Calculated properties

Crystal, Space group, Case, Functional, Remark, Result
silicon, No. 227, "90° Shockley partial dislocation with an W interstitial, Burgers vector 1/6⟨112⟩, line along ⟨110⟩, glide plane (111), core structure: glide set, with the double-period reconstruction, one defect per 15.4 Å of line", HSE06 on r²SCAN geometries, the same calculation in r2SCAN missed its lab check, "defect–dislocation interaction energy at defect charge q = 0, with attraction counted as positive 0.50 eV; defect–dislocation interaction energy at defect charge q = +1, with attraction counted as positive 0.46 eV"
GaN, P63mc, "Ti on Ga's site at the threading edge (a-type) dislocation, Burgers vector 1/3⟨11-20⟩, line along [0001], glide plane (1-100), core structure: 5/7 ring, one defect per 10.4 Å of line", r2SCAN, "this method missed its lab check in Si; the core shifts or is rebuilt, so it depends on the defects' spacing", "E_b to the dislocation (E_b > 0 attractive), E_F − E_VBM = 1.14 eV 0.45 eV; E_b to the dislocation (E_b > 0 attractive), E_F − E_VBM = 1.99 eV 1.52 eV"
SiC, P63mc, "P on Si's site at the Si core of the basal 90° Shockley partial, 4H polytype, Burgers vector 1/3⟨1-100⟩, line along ⟨11-20⟩, glide plane (0001), core structure: glide set, with the double-period reconstruction, one defect per 12.3 Å of line", HSE06 on r²SCAN geometries, the same calculation in r2SCAN missed its lab check in Si, "E_b to the dislocation (E_b > 0 attractive), E_F − E_VBM = 0.6 eV 0.70 eV; E_b to the dislocation (E_b > 0 attractive), E_F − E_VBM = 2.91 eV 0.82 eV"
GaAs, F-43m, "Cu on Ga's site at the As core of the 30° Shockley partial, Burgers vector 1/6⟨112⟩, line along ⟨110⟩, glide plane (111), core structure: glide set, with its core atoms paired along the line, one defect per 16.0 Å of line", r2SCAN, this method missed its lab check in Si, "defect–dislocation interaction energy at defect charge q = 0, with attraction counted as positive 0.84 eV"
germanium, No. 227, "Cu interstitial at the perfect screw (0°) dislocation, Burgers vector 1/2⟨110⟩, line along ⟨110⟩, core structure: glide set, reconstructed with a double period, one defect per 16.1 Å of line", r2SCAN, "this method missed its lab check in Si; the clean core has a lower form, which was corrected for; the clean dislocation would itself be charged", "defect–dislocation interaction energy at defect charge q = +1, with attraction counted as positive 0.60 eV"
tungsten, No. 229, "sulfur interstitial at an edge dislocation with Burgers vector b = 1/2⟨111⟩, Burgers vector 1/2⟨111⟩, line along ⟨112⟩, glide plane (110), one defect per 7.7 Å of line", RPBE on PBEsol geometries, the same calculation in r2SCAN missed its lab check, "segregation energy to the dislocation, sign chosen so that positive means attraction 5.94 eV"
Mo, Im-3m, "interstitial S at the 1/2⟨111⟩ screw dislocation, Burgers vector 1/2⟨111⟩, line along ⟨111⟩, one defect per 8.1 Å of line", PBEsol, the same calculation in r2SCAN missed its lab check in other metals, "segregation energy to the dislocation, sign chosen so that positive means attraction 3.64 eV"